Formula & Symmetry & Case & Functional & Remark & Result \\
\hline
Ba$_3$FeSn$_2$O$_9$ & P$\bar{3}$m1, no. 164 & -0.8% uniaxial strain along [11-20] & optPBE-vdW & - & density of states within about 0.4 eV of the Fermi energy 0.147 states/eV per atom; electron spin polarization in an energy window around E$_F$ 29.30 %; largest single-site spin moment (m$_{max}$) 3.192 μ_B; strain energy per atom 0.520 meV per atom; tension-positive uniaxial stress -1.246 GPa \\
NbPd$_6$Cu & Cmmm, no. 65 & P4/mmm order & PBEsol & - & density of states within about 0.4 eV of the Fermi energy 0.771 states/eV per atom \\
W$_2$VSnS$_8$ & Imm2, no. 44 & -2.25% biaxial strain in the (010) plane & r²SCAN+D3(BJ) & - & density of states within about 0.4 eV of the Fermi energy 0.205 states/eV per atom; electron spin polarization in an energy window around E$_F$ 32.40 %; largest single-site spin moment (m$_{max}$) 1.257 μ_B; strain energy per atom 14.56 meV per atom; average in-plane stress (tensile positive) -5.629 GPa \\
Co6VSi4 & P-6m2 & on the lattice of Co6ZrSi4 & BEEF-vdW & - & density of states within about 0.4 eV of the Fermi energy 0.977 states/eV per atom; electron spin polarization in an energy window around E$_F$ 23.89 %; largest single-site spin moment (m$_{max}$) 1.123 μ_B \\
ZrSn$_3$S$_5$Te$_3$ & P3m1, no. 156 & at 1 GPa & LDA & - & density of states within about 0.4 eV of the Fermi energy 0.269 states/eV per atom \\
In$_5$Zn & Pmma, no. 51 & on the lattice of Mg5Zn & r2SCAN & - & density of states within about 0.4 eV of the Fermi energy 0.425 states/eV per atom \\
Cu$_9$In$_4$ & P$\bar{4}$3m, no. 215 & - & LDA & - & density of states within about 0.4 eV of the Fermi energy 0.190 states/eV per atom \\
NbGe$_7$C$_8$ & P3m1, no. 156 & on the lattice of NbSi7C8 & r2SCAN & - & density of states within about 0.4 eV of the Fermi energy 0.113 states/eV per atom \\
CaMg$_2$Hf$_9$P$_3$ & P$\bar{3}$m1, no. 164 & - & HSE06 & - & density of states within about 0.4 eV of the Fermi energy 0.485 states/eV per atom \\
Ir3Fe & Cmcm & +2% biaxial strain in the (001) plane, other dimensions held & r2SCAN & - & density of states within about 0.4 eV of the Fermi energy 0.883 states/eV per atom; largest single-site spin moment (m$_{max}$) 3.146 μ_B \\
CaPbCu4O6 & Pmm2 & - & WC & - & density of states within about 0.4 eV of the Fermi energy 0.331 states/eV per atom \\
RuAuCd$_2$In$_2$ & P4/mmm, no. 123 & - & HSE06 & doubtful & density of states within about 0.4 eV of the Fermi energy 0.415 states/eV per atom \\
NbW$_2$MoSe$_8$ & P3m1, no. 156 & - & HSE06 & - & density of states within about 0.4 eV of the Fermi energy 0.187 states/eV per atom \\
NaSr$_3$Ta$_2$O$_9$ & P$\bar{3}$m1, no. 164 & - & r2SCAN & - & density of states within about 0.4 eV of the Fermi energy 0.554 states/eV per atom \\
MoFeGa & Imm2, no. 44 & spins up-up-down & optB86b-vdW & - & density of states within about 0.4 eV of the Fermi energy 0.734 states/eV per atom; largest single-site spin moment (m$_{max}$) 0.000 μ_B; ΔE vs. the FM-start solution 0.000 meV per Fe atom \\
Pb$_3$Sn$_2$HgTe$_6$ & C2/m, no. 12 & - & HSE06 & - & density of states within about 0.4 eV of the Fermi energy 0.179 states/eV per atom; VRH shear modulus G 16.89 GPa; polycrystalline Young's modulus (Hill) 44.78 GPa; Poisson's ratio (Voigt–Reuss–Hill average) 0.325; speed of sound (longitudinal, polycrystalline) 2.903 km/s; transverse elastic wave velocity in the polycrystal 1.477 km/s \\